Calculated properties

We ran DD-r²SCAN on an oxygen vacancy (VO) in monoclinic ZrO2 (O site surrounded by 3 Zr atoms averaging 2.09 Å away, m_tot(q = +2) = 0 μB, m_tot(q = +1) = 1 μB) (remark: the host also self-traps holes; such values missed their lab check) and found that its emission width at 0 K (hole capture at charge +1) is 0.54 eV.